DFT results

| crystal | system | functional | remark | E$_{diss}$ at 0 K [eV] |
|---|---|---|---|---|
| the gas-phase dissociation YOF⁺ → YF + O⁺ | - | ωB97M-V//ωB97X-D3(BJ) | not checked against measurements | 11.40 |
| dissociation of gaseous SiHFCl$_2$⁺ into SiHFCl and Cl⁺ | - | ωB97M-V//ωB97X-D3(BJ) | not checked against measurements | 6.38 |
| the gas-phase dissociation Rh(acac)(C2H4)2⁻ → Rh(C2H4)2⁻ + acac | acac: acetylacetonato | ωB97M-V//ωB97X-D3(BJ) | not checked against measurements | 3.07 |
| gas-phase dissociation Mo(CO)3(PMe3)⁺ → Mo(CO)3 + PMe3⁺ | - | ωB97M-V//ωB97X-D3(BJ) | not checked against measurements | 2.71 |